DFT results

* BaCaZnP2 in Cmc2_1: r2SCAN volume 24.9 Å³/atom
* NbSn4S6Se4 in P3m1, shear strain of +1.2% between the [11-20] and [1-100] directions: HSE06+D3(BJ) calculated band gap 0.00 eV
* TaTi3 in I4/mmm: PBEsol calculated band gap 0.00 eV [experiment: TaTi3 (phase not stated): band gap 0 eV (a metal, no gap)]
* PtCu3Al in Imm2: r2SCAN bulk modulus 171 GPa
* Nb3VCo2Si4 in C2: PET-OMat-S (machine-learned potential) volume 13.9 Å³/atom
* Sc2V2AsP3O16 in Cm, ferromagnetic: r2SCAN0 magnetic moment 0.17 μB/atom
* Ru2AgCu5 in P3m1, -1.5% uniaxial strain along [0001]: r2SCAN lattice constant a 2.641 Å, lattice constant c 17.03 Å, density 10.13 g/cm³, mean distance to the nearest neighbour 2.550 Å, shortest distance from Ru to its first shell of neighbours 2.605 Å, longest distance from Ru to its first shell of neighbours 2.886 Å
* MoCoSi in P4/nmm: r2SCAN-L formation energy -0.33 eV/atom